Simulation summary

crystal  system  functional  remark  log10 of the rate constant of crossing the barrier in s⁻¹ (100 °C)  log10 of the rate constant of crossing the barrier in s⁻¹ (200 °C)  log10 of the rate constant of crossing the barrier in s⁻¹ (300 °C)  log10 of the rate constant of crossing the barrier in s⁻¹ (400 °C)
non-crystalline SiO2 bearing 4.1 surface OH groups per nm²  reaction O-H* + O-InCl2* → (O)2InCl* + HCl (later ligand exchange; following O-H* + InCl3 → O-InCl2* + HCl; the grafted In is bonded to one O and one OH of the surface), periodic cell with a 1.45 nm² cross section  transition-state theory on r²SCAN+rVV10  this method missed its lab check on barriers; may be largely strain; one patch of a glass that a learned potential made; the products lie above the transition state; the saddle may be that of another motion  -4.8  -0.9  1.7  3.5